Simulation summary

Within optB88-vdW//rev-vdW-DF2, CH₃CH₂OH adsorbed on the (0001) surface of ruthenium precovered with 1.3 dmbd per nm² (1.59 nm² cell, dmbd: 2,3-dimethylbutadiene) (remark: the same calculation in rev-vdW-DF2 missed its lab check on clean surfaces) is found to have an adsorption energy E_ads (negative = bound) of -0.81 eV.